formula; symmetry; case; functional; remark; result
monoclinic SrCuScSe3; P21/m, monoclinic; Mg dopant on a Cu site (Mg_Cu); HSE06 hybrid DFT; -; "(+1/0) level relative to the valence band maximum 1.27 eV; (+1/0) level's depth below the conduction band minimum 0.03 eV"
tetragonal Ag2BeSiS4; I-4, tetragonal; Si vacancy defect (Vac_Si); r2SCAN with HSE06 band edges; further charges may be stable; "(-2/-3) level relative to the valence band maximum 1.95 eV; (-2/-3) level's depth below the conduction band minimum 1.43 eV; (-3/-4) level relative to the valence band maximum 2.71 eV; (-3/-4) level's depth below the conduction band minimum 0.67 eV"
quartz (SiO2); P3221, trigonal; F–F defect pair (F_i–F_i); PBE0; the host may rearrange around F_i–F_i(0); (0/-2) level relative to the valence band maximum 3.75 eV
triclinic Na2HfSi2O7; P-1, triclinic; Hf on the Si site (Hf_Si), atomic position 2i: 0.19, 0.56, 0.66; DD-RSH-CAM; -; "(-1/-2) level relative to the valence band maximum 8.23 eV; (-1/-2) level's depth below the conduction band minimum 0.56 eV"